Calculated properties

At the PBEsol on HSE06 geometries level, a Sc–vacancy defect pair (Sc<sub>Si</sub>–V<sub>C</sub>) in 4H-SiC (4H polytype, charge -2, spin 1/2, on the hexagonal site of C and the quasi-cubic site of Si, about Cs symmetry, nucleus: Si with 4 C at 1.85 to 1.89 Å, 5.25 Å from the atom with the most spin, mean of 2 alike) (remark: the isotropic part lacks core polarization) shows an isotropic ²⁹Si hyperfine coupling a of -10.5 MHz and an axial ²⁹Si hyperfine coupling b (A∥ = a + 2b) of -1.09 MHz.
According to PBEsol on HSE06 geometries, Ga on Si's site next to interstitial Mn in diamond cubic Si in Fd-3m (charge +1, spin 5/2, about C3v symmetry, nucleus: Si with 4 Si at 2.34 to 2.42 Å and 1 Mn at 2.52 Å, 2.52 Å from the atom with the most spin, mean of 3 alike) (remark: the isotropic part lacks core polarization) has an isotropic ²⁹Si hyperfine coupling a of 3.09 MHz and an axial ²⁹Si hyperfine coupling b (A∥ = a + 2b) of 1.02 MHz.